Computed values

DFT-PBE run on TiTaSi2 in Cmmm finished: DOS within ~0.2 eV of EF = 0.509 states/eV per atom
DFT-r2SCAN run on TiS2 in P-3m1, sheet, 3 layers (remark: doubtful) finished: DOS within ~0.2 eV of EF = 0.074 states/eV per atom
DFT-PBEsol run on AlSrGe in P-6m2 finished: DOS within ~0.2 eV of EF = 0.408 states/eV per atom, average Fermi velocity = 5.994 10⁵ m/s
DFT-PBE run on TaN, slab cut parallel to the (10-10) plane, about 8 Å thick, with Nb for the outermost Ta finished: DOS within ~0.2 eV of EF = 0.460 states/eV per atom
DFT-PBE run on AlTiAs in Fdd2, (010) slab, 11.1 Å film finished: DOS within ~0.2 eV of EF = 0.698 states/eV per atom
DFT-r2SCAN run on Ni3Pt in C2/m finished: DOS within ~0.2 eV of EF = 1.130 states/eV per atom, spin polarization near the Fermi level = -74.68 %, largest single-site spin moment (m_max) = 0.913 μ_B
RPBE run on PdFeMnSi in F-43m, (110) slab, 4.1 Å film finished: DOS within ~0.2 eV of EF = 0.797 states/eV per atom, spin polarization near the Fermi level = -34.88 %, largest single-site spin moment (m_max) = 3.907 μ_B
DFT-PBEsol run on WC-type NbN in P-6m2, (11-20) slab, 8.9 Å film finished: DOS within ~0.2 eV of EF = 0.562 states/eV per atom
rVV10 run on CuAl in C2/m, (001) slab, 21.6 Å film finished: DOS within ~0.2 eV of EF = 0.310 states/eV per atom
WC run on C54 TiSi2, (001) slab, 8.6 Å film finished: DOS within ~0.2 eV of EF = 0.769 states/eV per atom
DFT-PBEsol run on ordered In0.5Ga0.5 in Pm-3m finished: DOS within ~0.2 eV of EF = 0.408 states/eV per atom, average Fermi velocity = 14.41 10⁵ m/s
DFT-PBEsol run on Hf3As2S3 in P-62m finished: DOS within ~0.2 eV of EF = 0.165 states/eV per atom